DFT results

Formula	Symmetry	Case	Theory	Remark	Result
CH2CNCH2 on Al/Rh-terminated RhAl(110)	-	-	rev-vdW-DF2	-	smallest bond length between C of the adsorbate and Rh of the surface 2.21 Å; smallest bond length between C of the adsorbate and Al of the surface 1.97 Å; smallest bond length between N of the adsorbate and Al of the surface 1.93 Å; smallest bond length between N of the adsorbate and Rh of the surface 2.25 Å; internal C-H bond length of the adsorbate 1.09 Å; carbon–carbon bond length in the adsorbate 1.40 Å
alpha-Al2O3	-	point defect Re_Al, in the growth that favours it most, with chemical potentials relative to the elements of 0 eV for Re and -4.57 eV for Al	r2SCAN with HSE06 band edges	an unsure finite-size correction; not checked against measurements	formation energy in the +4 charge state with the Fermi level at the valence band maximum -5.45 eV; formation energy in the +3 charge state with the Fermi level at the valence band maximum -4.72 eV
polar orthorhombic (Pca21) ZrO2 with Gd on 3.12% of the cation sites and Ta on 3.12% of the cation sites	-	stress-free, one quasi-random Zr30GdTaO64 cell, uniform polarization reversal with oxygen crossing the cation planes, through Pbcm	DFT (LDA)	the same calculation in r2SCAN+rVV10 missed its lab check; real films switch at far lower fields	intrinsic E_c from the steepest slope of the path (forward) 14.5 MV/cm; intrinsic coercive field for backward switching, from the steepest slope of the energy path 14.9 MV/cm
Cu2O(100) with 5.6 bridging OH/nm² (model of native copper oxide)	-	reaction Hf(NMe2)4 → Hf(NMe2)3* + NMe2* (Hf(NMe2)4 = tetrakis(dimethylamido)hafnium) at a full inhibitor layer of 3-hexyne (bound by hexyne + H* → C6H11*; 2.8 per nm²), less one molecule per cell,, 1.43 nm² cell	optB88-vdW//r2SCAN+rVV10	not checked against measurements; an unconfirmed saddle	transition-state level, with the zero of energy at the separated reactants 0.04 eV; transition-state energy relative to the adsorbed state 1.10 eV
NO on Al/Ir-terminated IrAl(110)	-	-	RPBE//rev-vdW-DF2	the same calculation in rev-vdW-DF2 missed its lab check	surface binding energy of the adsorbate, E_b (negative if bound) -1.58 eV; formation energy w.r.t. NH3(g) + H2O(g) + H2(g) 2.52 eV
Si	Fd-3m	ordered alloy with Te on 1 of 16 Si sites, neutral Si15Te cell of symmetry F-43m, in shear on (111) along [11-2], other stresses relaxed	DFT-r2SCAN	-	E_strain at shear strain γ = 38.5% 212.7 meV/atom; E_strain at shear strain γ = 42% 248.2 meV/atom; E_strain at shear strain γ = 45.5% 284.3 meV/atom
bulk ScF3	Pm-3m	etch reaction ScF3(s) + 2 H(Me2amd)(g) → ScF(Me2amd)2(g) + 2 HF(g) (Me2amd = N,N'-dimethylacetamidinate)	r2SCAN+rVV10	-	overall reaction energy, normalized per atom removed 4.18 eV
cubic BAs	F-43m	substitutional Sb solute on the As site at a coherent (111) twin boundary, a rotation twin, charge 0	r2SCAN (VASP)	-	Bader charge of Sb at the site nearest the fault plane 0.5 e; minimum Sb–B separation for the site nearest the fault plane 2.205 Å; off-center displacement of Sb at the site closest to the fault plane 0.01 Å; QTAIM charge of Sb at a site remote from the fault 0.5 e; shortest nearest-neighbour distance d(Sb–B) at a site remote from the fault 2.203 Å; distance of the Sb atom from its ideal site in the bulk-like region far from the fault 0.00 Å
B4 ZnO	-	vanadium replacing Zn, charge +3, no free-carrier scattering, 1e20 defects/cm³	r2SCAN + T-matrix and Boltzmann transport	this method missed its lab check on dopants that give free carriers; the defect's scattering is probably a little low	in-plane (⊥ c) lattice thermal conductivity at 300 K 25.4 W/m·K; c-axis lattice thermal conductivity κ_L at 300 K 27.3 W/m·K
reaction dmap* → CH3N(CH2)CH2CH(CH3)O* + H* on Ni(111)	-	dmap: 1-dimethylamino-2-propoxide	r2SCAN+rVV10//rev-vdW-DF2	the same calculation in rev-vdW-DF2 missed its lab check	forward activation barrier from the adsorbed reactant 0.90 eV
Cl occupying Al sites at the coincidence-lattice interface of RuAl(110) against Ta-terminated TaN(0001) (WC structure)	-	one solute atom per 1.51 nm², matched at 6:10 surface cells, rotated by 24.7°, TaN strained by 1.6% and -0.5%	DFT-PBEsol	the same calculation in r2SCAN missed its lab check; an idealized interface, with no sites tried inside the TaN; the conductor would break within itself first	Rice-Wang strengthening energy per solute atom (positive = strengthening, negative = embrittling), solute remaining on the RuAl surface -1.64 eV
monoclinic HfO2	-	point defect V_O, on the O site with 4 Hf neighbours at a mean 2.20 Å, net spin 1 μB at charge +1 and 0 μB at charge 0, in a metastable form at charge +1	DFT-HSE06	the host also self-traps holes; such barriers missed their lab check, and real ones can be far lower	classical hole capture barrier at charge 0 from the configuration coordinate diagram 1.96 eV; Marcus activation energy for hole capture by the defect in charge state 0 1.78 eV